First-principles data

orthorhombic Cs₂SiAs₂ (#72) / r2SCAN+rVV10 / calculated E_P at the smallest direct gap 1.38 eV
cubic Li₃Ge (#225) / PBEsol with the coupling to phonons / linear specific heat coefficient 4.46 mJ/(mol K²)
Bi2MgI2 (R-3m), temperature: 300, bands: hse06, carriers: holes, doping: 19 / perturbation theory (r2SCAN) / optical dielectric constant (AMSET input) 8.2
NdSbO4 (P21/c) / r²SCAN / cell volume per atom 13.3 Å3/atom
rhombohedral TlIBr₂ (#166) / r2SCAN+rVV10 / enthalpy of formation -0.49 eV atom⁻¹
BaHf3S6 (C2/m), wavelength: 633, thickness: 10 / PBEsol / CIELAB a* -11 / yellowness (b*) -12 / chroma C* 17 / solar absorption efficiency of a flat surface 63 % / T_vis (daylight, 10 nm thick film) 71 % / hyperbolic bandwidth 1.08 eV
tetragonal LiAlI₄ (#112) / LDA / cell volume per atom 35.5 Å3/atom
tetragonal Na₂CaSbH (#123) / r2SCAN+rVV10, averaged at 300 K / avg. m_h* 0.40 m_0
orthorhombic TiGeO₄ (#31) / r²SCAN / ρ 5.18 g/cc / decomposition energy (negative if stable) 11 meV/atom / cohesive energy (E_coh) 5.88 eV atom⁻¹
Hg3SnF6 (P-1) / r2SCAN+rVV10 / net spin moment 0.00 μ_B/atom
hexagonal Ca₂Pb (#194) / r2SCAN+rVV10 / net spin moment 0.00 μ_B/atom
cubic KTl₂ (#227) / r2SCAN, for the best-conducting or the mean polarisation / lowest plasmon energy for the electric field along the most conductive direction or averaged over directions 3.43 eV
Ga2NbSbO8 (P2) / r²SCAN / electron DOS mass 0.72 m_0 / lightest principal electron mass 0.43 m_0 / m*_e along the heaviest axis 1.26 m_0 / energy separation to the next conduction band at the CBM 0.77 eV / valence-band DOS effective mass 13.58 m_0 / effective hole mass m_h* along the direction of smallest mass 2.61 m_0
trigonal Lu₅(BO₃)₃(CO₃)₃ (#143) / r²SCAN / cell volume per atom 12.5 Å3/atom
AlReO4 (C2/m) / r²SCAN / T_vis (daylight, 200 nm thick film) 43 %
monoclinic Tl₂Ba₃I₈ (#5) / r²SCAN / enthalpy of formation -1.66 eV atom⁻¹
monoclinic IrReAs₂Te₂ (#4) / HSE06 / calculated bandgap 0.94 eV
HfSiTe (P4/nmm) / r2SCAN+rVV10, harmonic / min ω_opt(Γ) (r2SCAN, < 0 if imaginary) 65 cm-1 / r2SCAN wavenumber of the highest optical mode at Γ excluding the non-analytical term 329 cm-1 / softest cell-doubling zone-boundary phonon in r2SCAN (imaginary frequencies given as negative) 21 cm-1 / wavenumber of the largest imaginary mode at the r²SCAN level (written as negative, 0 if absent) 0 cm-1 / highest phonon frequency calculated with r2SCAN 340 cm-1 / average phonon frequency ⟨ω⟩ calculated with r2SCAN 180 cm-1
monoclinic Hg₂MoO₄ (#13) / r2SCAN+D4 / ρ 7.01 g/cc
hexagonal Ti₂SiSb (#194) / r²SCAN / net spin moment 0.00 μ_B/atom
hexagonal TlScS₂ (#194) / r2SCAN, of the electrons alone, at long wavelengths / n 2.811 / Δn 0.144
orthorhombic Li₂Bi (#63) / r2SCAN+rVV10, for the best-conducting or the mean polarisation / lowest plasmon energy for the electric field along the most conductive direction or averaged over directions 12.50 eV
UO2(SO4) (I-43d) / r²SCAN / optical dielectric constant 2.94 / min. optical phonon freq. 28 cm-1 / highest phonon frequency at Γ with the non-analytical term correction 1157 cm-1 / width of the range with a negative dielectric constant within the 770–1250 cm⁻¹ window 107 cm-1
CaSiO3 (Cmcm) / r²SCAN / ρ 2.92 g/cc / decomposition energy (negative if stable) 19 meV/atom / cohesive energy (E_coh) 6.31 eV atom⁻¹; vs expt.: CaSiO3 (wollastonite, triclinic, P-1): density = 2.8 g/cm³ (specific gravity)
AuCd-type MoIr / r²SCAN / ρ 16.24 g/cc / decomposition energy (negative if stable) -69 meV/atom / cohesive energy (E_coh) 6.72 eV atom⁻¹ / total DOS at the Fermi energy 0.65 per eV per atom
orthorhombic YbAl₂S₄ (#66), temperature: 300 / r²SCAN / proportion of heat-carrying phonon scattering due to four-phonon interactions in an r2SCAN BTE calculation at 300 K 10 % / cutoff MFP giving half of the total lattice thermal conductivity at 300 K by the BTE with the r2SCAN meta-GGA 10.3 nm
rhombohedral YZrAs₂ (#166) / isotropic Eliashberg theory in PBEsol / superconducting critical temperature T_c from the isotropic Eliashberg equations 0.4 K
hexagonal TiS (#194) / r²SCAN / enthalpy of formation -1.37 eV atom⁻¹; vs expt.: formation enthalpy = -63.4 kcal/mol (298 K)
trigonal K₂MgIn₆ (#164) / r²SCAN / net spin moment 0.00 μ_B/atom
Cr(SH)S (R3m) / r2SCAN+rVV10 / ρ 3.02 g/cc / decomposition energy (negative if stable) 51 meV/atom / cohesive energy (E_coh) 3.75 eV atom⁻¹
hexagonal V₂ZnC (#194) / r²SCAN / net spin moment 0.00 μ_B/atom
orthorhombic K₂RhCl₅·H₂O (#62) / r2SCAN+rVV10 / enthalpy of formation -1.50 eV atom⁻¹